| formula | space group | method | remark | formation energy [eV per atom] | lab value |
|---|---|---|---|---|---|
| AuGaS2 | P3m1 | r2SCAN+D3(BJ) | - | -0.17 | - |
| TaSi2C3 | P3m1 | SevenNet-0 (machine-learned potential) | - | -0.20 | - |
| Cd4SSeTe2 | Pm | GGA-PBEsol | - | -0.45 | - |
| CoRu3Si4 | Pm | LDA | doubtful: it includes the strain energy of another functional's geometry | -0.57 | - |
| Cu2Au2TeSe | Amm2 | GGA-PBE | - | 0.03 | - |
| TiSiC2 | P6_3mc | GGA-PBE | - | -0.12 | - |
| VMnB8 | P2/m | GGA-PBE | - | -0.32 | - |
| ZrSi5N8 | Pm | GGA-PBE | - | -1.03 | - |
| MoSnTe4 | P3m1 | rev-vdW-DF2 | - | 0.01 | - |
| B2 nickel monosilicide | - | GGA-PBEsol | - | -0.39 | NiSi (Pnma): formation enthalpy = -20.5 kcal/mol (298 K) |
| Mn2HgPb | P4/mmm | GGA-PBE | not the ground state | 0.43 | - |
| low quartz (silicon(IV) oxide) | - | SevenNet-l3i5 (machine-learned potential) | - | -2.79 | formation enthalpy = -910.94 kJ/mol (alpha quartz) |
| Mg3Y2P4 | P-43m | MACE-MPA-0 (machine-learned potential) | - | -0.71 | - |
| BeCe2As2Te | P-6m2 | GGA-PBEsol | - | -0.61 | - |
| double perovskite Ba2CaMoO6 | - | GGA-PBEsol | - | -2.79 | - |
| PtGe2 (platinum digermanide) | I4/mmm | rSCAN | doubtful: it includes the strain energy of another functional's geometry | 0.14 | - |
| WHfS2Se2 | P3m1 | PET-MAD-S 1.6 (machine-learned potential) | doubtful: it includes the strain energy of another functional's geometry | -1.01 | - |
| HfSi2C2Sn | P3m1 | GGA-PBE | doubtful: it includes the strain energy of another functional's geometry | 0.43 | - |
| ilmenite-type lithium metaniobate | R-3 | SevenNet-0 (machine-learned potential) | - | -2.49 | LiNbO3 (R3c): formation enthalpy = -1338 kJ/mol |
| W6Ag | Fmmm | PET-OMAD-S (machine-learned potential) | - | 0.17 | - |
| tetragonal lead(II) titanate | - | MS2 | doubtful: it includes the strain energy of another functional's geometry | -2.35 | formation enthalpy = -1198.7 kJ/mol (macedonite, 298.15 K) |
| TaVCo | Amm2 | GGA-PBE | - | -0.22 | - |
| Ca2InN | Cmcm | PET-MAD-S 1.6 (machine-learned potential) | - | -0.84 | - |
| TaNbRu5Ir | Pmm2 | PET-OMat-S (machine-learned potential) | - | -0.24 | - |
| Sb2As2Se3Te3 | Pm | PBE+D3(BJ) | - | -0.08 | - |
| LiRhSc2 | Fm-3m | LDA | - | -0.58 | - |
| Pb2PH | P3m1 | PET-OMat-S (machine-learned potential) | - | 0.22 | - |
| NbMoCN | P3m1 | PET-MAD-S 1.6 (machine-learned potential) | - | -0.58 | - |
| GaAl4P5 | Imm2 | LDA | - | -0.57 | - |
| GaY2BN4 | Cm | PET-OMat-S (machine-learned potential) | - | -0.91 | - |
| TaWO4 | Cmmm | LAK | doubtful: it includes the strain energy of another functional's geometry | -2.40 | - |
| BaMgCd4Sb4 | P2/m | GGA-PBE | - | -0.32 | - |